reaction WCp2* + O* → W(Cp)* + cyclo[CH(O)CHCHCHCH]* on W(110) | rev-vdW-DF2 (remark: the saddle is only one stage's, and another may be higher; DFT didn't follow the whole path) | W-C distance in the transition state (breaking bond): 2.31 Å | C-O distance in the transition state (forming bond): 1.65 Å | magnitude of the transition state's imaginary frequency (rigid slab): 209 cm-1 | net Bader charge on the adsorbate in the transition state: -1.69 e | zero-point correction to the forward barrier: 0.06 eV
dissociation of adsorbed W(CO)3 into adsorbed W(CO)2 and CO on the Si-terminated (112) surface of tetragonal WSi2 | rev-vdW-DF2 | W-C distance in the transition state (breaking bond): 2.30 Å | magnitude of the transition state's imaginary frequency (rigid slab): 75 cm-1 | net Bader charge on the adsorbate in the transition state: -0.43 e | zero-point correction to the forward barrier: -0.04 eV